DFT results

PbInTlCaCl6 in R3, no. 146 by DFT-PBEsol -> calculated E_g 3.27 eV